crystal, symmetry, system, method, vibration angle of the defect's Li atom with respect to the c-axis [degrees]
wurtzite ZnO, P63mc, "lithium-silver pair (Li_{i}–Ag_{Zn}), charge 0, Cs symmetry, local vibrational mode: the 4th highest of 6, in a phonon gap", r²SCAN, 1